{"compound": "amorphous In-Zn mixed oxide with a molar In-to-Zn ratio of 2:1", "system": "O atom (bonded to 1 In and 3 Zn; 2.78 Å from the defect) at interstitial H (charge -1; as H on metal; nearest metals Zn at 1.7 Å, In at 1.9 Å, Zn at 2.8 Å, Zn at 3.0 Å and Zn at 3.4 Å)", "method": "r2SCAN", "remark": "not checked against measurements; a learned potential made the glass; usually not the lowest form at this charge; includes a lasting rearrangement of the glass; without the cell's charged background, about 0.2 eV higher per unit of positive charge; with the core hole its sign may differ", "initial-state contribution to the O 1s binding energy shift from the average over O atoms in the defect-free film [eV]": -0.26, "initial-state O 1s core-level shift (CLS) from the same atom's binding energy in the pristine structure [eV]": 0.08}
{"compound": "amorphous In-Ga-Zn oxide (In:Ga:Zn = 2:1:3)", "system": "O atom (bonded to 1 In, 1 Ga and 1 Zn; 3.25 Å from the defect) at interstitial H (charge -1; as a hydroxyl; nearest metals Zn at 2.5 Å, Zn at 2.6 Å, In at 2.8 Å, Ga at 3.0 Å and In at 3.2 Å)", "method": "r2SCAN", "remark": "not checked against measurements; a learned potential made the glass; it may ionize in a larger cell; metals trap two of the electrons, and in HSE06 such forms are almost never as stable as charge +1; includes a lasting rearrangement of the glass; without the cell's charged background, about 0.2 eV higher per unit of positive charge; with the core hole its sign may differ", "initial-state contribution to the O 1s binding energy shift from the average over O atoms in the defect-free film [eV]": 0.08, "initial-state O 1s core-level shift (CLS) from the same atom's binding energy in the pristine structure [eV]": 0.34}